Calculated properties

r2SCAN+rVV10 run on Rb2MnGeS4 (space group Fddd) finished: formation energy = -1.07 eV per atom
r2SCAN+rVV10 run on ordered Rb₀.₅K₀.₅Te (space group No. 189) finished: electron density of states mass = 2.5 m_e, effective density of conduction states at 300 K = 1e+20 per cm³, distance to the next conduction band = 0.00 eV, hole mass = 1.4 m_e, hole density of states mass = 2.4 m_e, effective density of valence states at 300 K = 9.5e+19 per cm³
r2SCAN+rVV10 run on Rb₂ZrBr₄Cl₂ (space group No. 139) finished: volume = 31.5 Å³ per atom
DFT-r2SCAN run on Sc2Cd2C (space group R-3m) finished: mean Bader basin volume (Sc) = 11.6 Å³, mean Bader basin volume (Cd) = 27.1 Å³, mean Bader basin volume (C) = 17.6 Å³
r2SCAN+rVV10 run on LiInNpBr₆ (space group No. 163) finished: electron mass (in the ab plane) = 10 m_e
DFT-r2SCAN run on SrCa2Mg2Ga2 (space group R-3m) finished: resistivity times mean free path along worst axis = 52.1 ×10⁻¹⁶ Ω m²
r2SCAN+rVV10 run on In₂Te₅ (diindium pentatelluride) (space group No. 12) finished: bulk modulus = 20 GPa
DFT-r2SCAN run on ScRh₂Ge (space group No. 63) finished: field gradient Vzz (Ge) = 8.87 ×10²¹ V/m², field gradient's asymmetry (Ge) = 0.33, quadrupole coupling size (Ge) = 42.0 MHz, highest NQR line (Ge) = 6.94 MHz